DFT results

Task: estimate the r2SCAN meta-GGA result for orthorhombic CaSc₂S₄ (Pnma).
Answer: nearest neighbours (Sc–S) 2.53 Å and nearest neighbours (Ca–S) 2.91 Å

Q: What does r2SCAN+rVV10 with HSE06 band edges give for a Cd monovacancy in orthorhombic ordered Cd₀.₂₅Zn₀.₇₅Se (Amm2)?
A: The unpaired electrons (charge -1) is 1 and the unpaired electrons (charge -2) is 0.00.

Task: estimate the r2SCAN+rVV10 result for orthorhombic ScPTe (Pmmn).
Answer: nearest neighbours (P–P) 2.57 Å, nearest neighbours (Sc–P) 2.72 Å and nearest neighbours (Sc–Te) 2.95 Å

Task: estimate the r2SCAN+rVV10 with HSE06 band edges result for a F substitutional on Se in monoclinic Zn₃Te₂Se (Cc) (growth conditions most conducive to defect formation).
Answer: formation energy with Fermi level in mid gap 1.75 eV

Task: estimate the HSE06 hybrid DFT result for a monoclinic SrNiRuO₆(021) slab (C2) (terminated by O over 2 O, from the bulk band edges).
Answer: electron affinity 6.33 eV

Q: What does r2SCAN with HSE06 band edges give for a Li substitutional on Zn in orthorhombic ordered Mg₀.₅Zn₀.₅O (Pmc2₁) (remark: further charges may be stable)?
A: The emission width at 300 K (electron capture at charge 0) is 0.58 eV.

Q: What does r2SCAN+rVV10 give for the (310) surface of MgCd2Se2S (Cmc21) (ending in CdSe over MgCdSeS, from the bulk band edges)?
A: The electron affinity is 4.41 eV.

Task: estimate the r2SCAN with HSE06 band edges result for Ni on Ag's site in Ag3BO3 (R-3c) (in equilibrium with the phases into which the crystal would decompose).
Answer: formation energy with Fermi level at valence band top (charge +1) 1.17 eV, formation energy with Fermi level at valence band top (charge 0) 2.51 eV and formation energy with Fermi level at valence band top (charge -1) 5.02 eV